We ran PBEsol with spin–orbit coupling on Tl₂Li₅ (R-3m) and found that its resistivity at 300 K (a) is 21 μΩ cm and its resistivity at 300 K (c) is 28 μΩ cm.

When Ca4Cu3Zn (Pmm2) is calculated with DFT (r2SCAN), the resistivity at 300 K (a) is 19 μΩ cm, the resistivity at 300 K (b) is 12 μΩ cm and the resistivity at 300 K (c) is 28 μΩ cm.

When In₂Ir₂Sr (I4/mmm) is calculated with DFT (r2SCAN), the resistivity at 300 K (a) is 22 μΩ cm and the resistivity at 300 K (c) is 13 μΩ cm.

When C14 YMg2 (P63/mmc) is calculated with DFT (r2SCAN), the resistivity at 300 K (a) is 37 μΩ cm and the resistivity at 300 K (c) is 46 μΩ cm.

We ran DFT (r2SCAN) on NiCu2Zn (P4/mmm) and found that its resistivity at 300 K (a) is 3.3 μΩ cm and its resistivity at 300 K (c) is 7.3 μΩ cm.

When SrPdGe3 (I4mm) is calculated with DFT (r2SCAN), the resistivity at 300 K (a) is 18 μΩ cm and the resistivity at 300 K (c) is 34 μΩ cm.

When CaGe (Cmcm) is calculated with DFT (r2SCAN), the resistivity at 300 K (a) is 34 μΩ cm, the resistivity at 300 K (b) is 72 μΩ cm and the resistivity at 300 K (c) is 25 μΩ cm.

When Ca2Pd2Ge (Fdd2) is calculated with DFT (r2SCAN), the resistivity at 300 K (a) is 61 μΩ cm, the resistivity at 300 K (b) is 50 μΩ cm and the resistivity at 300 K (c) is 250 μΩ cm.

We ran DFT (r2SCAN) on YHfPd4Al2 (P-6m2) and found that its resistivity at 300 K (a) is 17 μΩ cm and its resistivity at 300 K (c) is 42 μΩ cm.

When LaNi2Ga5 (Immm) is calculated with DFT (r2SCAN), the resistivity at 300 K (a) is 13 μΩ cm, the resistivity at 300 K (b) is 22 μΩ cm and the resistivity at 300 K (c) is 15 μΩ cm.

We ran PBEsol with spin–orbit coupling on Hf₃B₄ (Immm) and found that its resistivity at 300 K (a) is 10 μΩ cm, its resistivity at 300 K (b) is 20 μΩ cm and its resistivity at 300 K (c) is 28 μΩ cm.

We ran DFT (r2SCAN) on Ga₁₀NiPr₃ (Pmmm) and found that its resistivity at 300 K (a) is 25 μΩ cm, its resistivity at 300 K (b) is 31 μΩ cm and its resistivity at 300 K (c) is 95 μΩ cm.